r²SCAN+rVV10 predicts that K2NaBiSb2 [Ibam] has a mean energy of the filled antimony 5s states measured from the valence band edge of -8.74 eV, a number of electrons in occupied 5p states per Sb atom of 4.1 and a mean energy of the filled antimony 5p states measured from the valence band edge of -1.84 eV.
r²SCAN+rVV10 predicts that RbBaPaS$_{4}$ [I4mm] has a mean energy of the filled protactinium 5f states measured from the valence band edge of -1.30 eV, a number of electrons in occupied 3p states per S atom of 4.7 and a mean energy of the filled sulfur 3p states measured from the valence band edge of -1.65 eV.
r²SCAN+rVV10 predicts that Li$_{2}$AgSbBr$_{6}$ [R3] has a mean energy of the filled bromine 4p states measured from the valence band edge of -2.40 eV.
r²SCAN+rVV10 gives MnSn$_{2}$Se$_{3}$ [Pnma] a mean energy of the filled selenium 4p states measured from the valence band edge of -3.20 eV.